According to PBEsol, tetragonal Ca2Cs3Cl7 (space group I4/mmm, no. 139) has a formation energy of -2.29 eV/atom. At the PBE level, rhombohedral GaInAsSb (space group R3m, no. 160) (remark: doubtful: it includes the strain energy of another functional's geometry) shows a formation energy of -0.13 eV/atom. At the AM05 level, Mg4HfTiO8 (space group P2221) (remark: doubtful: it includes the strain energy of another functional's geometry) shows a formation energy of -2.99 eV/atom. According to MACE-MPA-0 (machine-learned potential), orthorhombic MoWTiSi6 (space group Fmm2, no. 42) has a formation energy of -0.46 eV/atom. At the vdW-DF-C09 level, monoclinic CdSn3O4 (space group C2/m, no. 12) shows a formation energy of -1.26 eV/atom. According to r2SCAN+rVV10, rhombohedral Ti2WV2C5 (space group R-3m, no. 166) (remark: doubtful: it includes the strain energy of another functional's geometry) has a formation energy of -0.66 eV/atom. At the PET-OMAD-S (machine-learned potential) level, orthorhombic GaCu6Ge (space group Pmm2, no. 25) shows a formation energy of -0.08 eV/atom. At the r2SCAN level, tetragonal Ni2PtCoRu4 (space group P4/mmm, no. 123) (remark: doubtful) shows a formation energy of 0.14 eV/atom. According to LDA, tetragonal Nb5S4 (space group I4/m, no. 87) (remark: doubtful: it includes the strain energy of another functional's geometry) has a formation energy of -1.06 eV/atom. At the PBE level, AuFeSe2 (space group R3m) shows a formation energy of 0.01 eV/atom. At the r2SCAN+rVV10 level, Ta2HfSi6 (space group C222) (remark: doubtful: it includes the strain energy of another functional's geometry) shows a formation energy of -0.49 eV/atom. According to rVV10, orthorhombic Zr2NbScF6 (space group Amm2, no. 38) has a formation energy of -2.56 eV/atom. At the PBE level, orthorhombic TiZrGe2 (space group Pmma, no. 51) shows a formation energy of -0.53 eV/atom. At the MACE-MPA-0 (machine-learned potential) level, a free-standing 2D crystal of BiPSeTe2 shows a formation energy of -0.04 eV/atom. According to r2SCAN, monoclinic Al5ZrC6 (space group C2/m, no. 12) has a formation energy of 0.23 eV/atom. At the MACE-MPA-0 (machine-learned potential) level, cubic NbHfLaKO6 (space group F-43m, no. 216) shows a formation energy of -3.07 eV/atom.